Computed values

[RPBE on r²SCAN geometries] fluorinated monoclinic HfO2(-111), with 18.3 F per nm², one impact of a neutral 15 eV Ar atom, incident along the normal, on a line that passes 1.14 Å from F 1.0 Å above the top and 1.30 Å from Hf 0.5 Å below the top, slab at 0 K (remark: not checked against measurements; one trajectory, not a mean; too near zero to tell its sign): lasting energy change (of the relaxed slab and whatever left it, at rest, over the untouched slab and the free projectile) = -0.17 eV
[RPBE on r²SCAN geometries] F-Si(100)(2×1) with one Si-F bond on each dimer atom, one impact of a neutral 25 eV Ar atom, incident along the normal, aimed at a point 0.1 Å from the highest atom, which is F, on a line that passes 0.11 Å from F 1.5 Å above the top and 0.60 Å from Si at the top, slab at 0 K (remark: not checked against measurements; one trajectory, not a mean): lasting energy change (of the relaxed slab and whatever left it, at rest, over the untouched slab and the free projectile) = 3.01 eV
[RPBE on r²SCAN geometries] bare W(100), one impact of a neutral 15 eV He atom, incident along the normal, on a line that passes 1.45 Å from W at the top and 1.35 Å from W 1.5 Å below the top, slab at 0 K (remark: not checked against measurements; one trajectory, not a mean): lasting energy change (of the relaxed slab holding the He and whatever left it, at rest, over the untouched slab and the free projectile) = 6.45 eV
[r²SCAN+rVV10 on r²SCAN geometries] rearranged form of amorphous SiO2 with F, one impact of a neutral 25 eV Ar atom, incident along the normal, on a line that passes 0.81 Å from F at the top and 1.47 Å from Si 1.3 Å below the top, slab at 0 K (remark: not checked against measurements; one trajectory, not a mean; a learned potential made the glass): lasting energy change (of the relaxed slab and whatever left it, at rest, over the untouched slab and the free projectile) = 2.87 eV
[r²SCAN+rVV10 on r²SCAN geometries] Si0.5Ge0.5(100)-(2×1), with one Cl on each dimer atom, one impact of a neutral 25 eV Ar atom, incident along the normal, on a line that passes 0.53 Å from Cl 2.0 Å above the top and 1.22 Å from Ge at the top, slab at 0 K (remark: not checked against measurements; one trajectory, not a mean): lasting energy change (of the relaxed slab and whatever left it, at rest, over the untouched slab and the free projectile) = 4.65 eV